DFT results

formula	symmetry	system	theory	remark	result	lab value
Hf3Ge4Si2	C222	-	GGA-PBE	-	density of states within about 0.4 eV of the Fermi level 0.363 states/eV per atom	-
AgIn	-	(100) film, about 7 Å thick (on the ordered crystal's own axes), with Bi for the outermost In	rev-vdW-DF2	doubtful: this method may have relaxed the cell to another structure than the given one	density of states within about 0.2 eV of the Fermi level 0.620 states/eV per atom	-
lanarkite (Pb₂SO₅)	-	-	SevenNet-l3i5 (machine-learned potential)	-	formation energy -1.40 eV per atom	formation enthalpy -1182 kJ/mol (lanarkite, 298 K)
AgCrP₂Se₆	C2, no. 5	-	rev-vdW-DF2	-	volume 23.2 Å³ per atom	-